fluorinated In2O3(111) surface of the bixbyite phase at a F coverage of 10.1 nm⁻², etch step *InF4 + *O + HF(g) + HF(g) → *InF4-F + *O-H + HF(g) (HF splitting its H-F bond over InF4 and O, with a second HF as the proton's relay), 1.78 nm² cell by r²SCAN+rVV10 (remark: other bonds change too; the saddle covers only a later part of the step; the saddle may be that of another motion; the surface has many forms, and lower ones may exist) → ΔZPE of activation from the adsorbed state 0.09 eV
densified glassy SiO2, reaction Si-O + HF → Si-F + H-O of one molecule with one Si-O bond, at one 1.65 Å bond picked for a low transition state, with the attacked Si bonded to 4 O, and the leaving O to 2 Si at an angle of 123° to the bond by rev-vdW-DF2 on r²SCAN+rVV10 geometries (remark: barely checked against measurements; the glass is a bond-switching model; probably about 0.2 eV too low, to judge by coupled cluster on molecules) → barrier height ΔE‡ relative to the infinitely separated molecule and glass 0.41 eV, barrier to reaction from the molecule's energetically most favourable state beside the bond 0.61 eV
GaN(0001) with 0.75 ML OH + 0.25 ML H2O on the surface Ga atoms, reaction OH* + BuSH → SBu* + H2O (BuSH = butanethiol), 1.05 nm² cell by r²SCAN+rVV10 (remark: other bonds change too; the polar slab has an unscreened field; the slab has a lower form) → dTS(H–O) of the bond formed in the reaction 0.99 Å, dTS(Ga–S) of the bond formed in the reaction 2.92 Å, dTS(S–H) of the bond cleaved in the reaction 1.95 Å, dTS(Ga–O) of the bond cleaved in the reaction 2.09 Å, lower bound on ν_imag of the transition state 63 1/cm, zero-point correction to the activation energy measured from the separated reactants 0.04 eV
amorphous In-Ga-Zn oxide (In:Ga:Zn = 10:1:1), O atom (bonded to 4 In; 3.90 Å from the defect) at interstitial H (charge +1; as a hydroxyl; nearest metals In at 2.6 Å, In at 2.6 Å, In at 3.0 Å, In at 3.1 Å and In at 3.2 Å) by LAK on r²SCAN geometries (remark: such values missed their lab check; a learned potential made the glass; includes a lasting rearrangement of the glass) → ¹⁷O C_Q -3.64 MHz
non-crystalline In–Ga–Zn oxide with [In]:[Ga]:[Zn] = 5:1:3, In atom (bonded to 5 O; 2.36 Å from the defect) at an O vacancy (charge +2; the missing O was bonded to 2 In and 2 Zn; nearest metals In at 2.4 Å, Zn at 2.5 Å, Zn at 2.5 Å, In at 2.7 Å and Zn at 3.0 Å) by DFT (r2SCAN) (remark: not checked against measurements; a learned potential made the glass; without the cell's charged background, about 0.2 eV higher per unit of positive charge; with the core hole its sign may differ) → initial-state In 1s core-level binding energy shift relative to the In average in the defect-free film 0.54 eV, defect-induced initial-state shift in the In 1s binding energy of the same atom 0.44 eV
amorphous Ga2O3, Ga atom (bonded to 5 O; 3.51 Å from the defect) at an O vacancy (charge +2; the missing O was bonded to 3 Ga; nearest metals Ga at 2.4 Å, Ga at 2.5 Å, Ga at 2.6 Å, Ga at 3.5 Å and Ga at 3.5 Å) by HSE06 on r²SCAN geometries (remark: such values missed their lab check; a learned potential made the glass; includes a lasting rearrangement of the glass) → ⁷¹Ga quadrupole coupling constant (C_Q) 16.3 MHz
180° domain wall on (21-30) in wurtzite-type AlN containing a N vacancy, an IDB* with a kink every 2½ cells, whose step moves those kinks, charge +3, one defect per 82 Å² of wall by r²SCAN+rVV10 (remark: not checked against measurements; one structure has almost no gap; uncorrected for its images' field, which can attract the wall) → defect–wall interaction energy, with attraction counted as positive 0.524 eV, magnitude of the energy change of the defect from one domain to the other 0.000 eV
splitting of surface-bound TiCl4 into adsorbed TiCl3 and one chlorine adatom on the silicon-terminated (111) face of C54-structure TiSi2 precovered with 8.8 extra silicon atoms per square nanometer, 1.36 nm² cell by harmonic transition-state theory on optB88-vdW//rev-vdW-DF2 (remark: the same calculation in rev-vdW-DF2 missed its lab check on clean surfaces' barriers; may be too fast, as any rise to the separated fragments isn't counted) → base-10 logarithm of the forward reaction rate constant in s⁻¹ at 200 °C 8.3, base-10 logarithm of the forward reaction rate constant in s⁻¹ at 300 °C 9.0, base-10 logarithm of the forward reaction rate constant in s⁻¹ at 400 °C 9.4, log10 γ at 300 °C, γ = reaction probability per gas-surface collision -1.5
low-density amorphous InGaZnO4 (4.75 g/cm³), 17 O atoms (those within 4 Å of the defect) at an O vacancy holding two H (charge 0; as two H on metals; the missing O was bonded to 2 In, 1 Ga and 1 Zn; nearest metals Zn at 2.0 Å, Ga at 2.4 Å, In at 2.5 Å, In at 2.5 Å and Ga at 3.3 Å) by DFT (r2SCAN) (remark: not checked against measurements; a learned potential made the glass) → mean O 1s ΔBE (initial state, same atoms, defective minus defect-free) 0.04 eV
amorphous In-Ga-O with In:Ga = 1:1, In atom (neighbours O at 2.12, 2.17, 2.18, 2.22 and 2.58 Å; nearest metal Ga at 3.30 Å; 1.95 Å from the defect) with the most spin in its sphere at an O vacancy (charge +1; the missing O was bonded to 2 In and 1 Ga; nearest metals In at 1.9 Å, In at 2.0 Å, Ga at 2.3 Å, Ga at 3.6 Å and Ga at 3.6 Å) by DFT (r2SCAN) (remark: a learned potential made the glass; this form is never the stable one in HSE06) → s-channel spin population in the atom's projector augmented-wave sphere 0.114 electrons, p contribution to the atom's net spin in its projector augmented-wave (PAW) sphere 0.059 electrons, atomic d spin population ρd within the PAW radius 0.007 electrons
gaseous TiC9ClH21O3 in the saturated vapor over solid Ti2(OiPr)6Cl2, molecular crystal, space group P43212, 4 formula units per primitive cell by PBE0-D4//rev-vdW-DF2 (remark: the same calculation in rev-vdW-DF2 missed its lab check on differences between like compounds; melting and decomposition are ignored; this method overstates metal-organics' vapor pressures, on average over tenfold; a very soft mode may overstate the entropy and pressure) → equilibrium mole fraction at the temperature corresponding to a vapor pressure of 1 mmHg 1
fluorite-type CoSi2 in Fm-3m, Nb on Co's site by DFT (PBEsol) (remark: not checked against measurements) → relaxation volume 12.4 Å3, min. slope of formation energy vs. (001) in-plane biaxial tensile strain across orientational variants of the defect -376 meV/%, maximum dE_f/dε over defect orientations for biaxial tensile strain in the (001) plane 13 meV/%, dE_f/dε for uniaxial stress ∥ [100] (ε > 0 in tension, min. over orientations) -117 meV/%, strain derivative of the defect formation energy for uniaxial stress along [100] (tensile strain positive), maximum over defect orientations 125 meV/%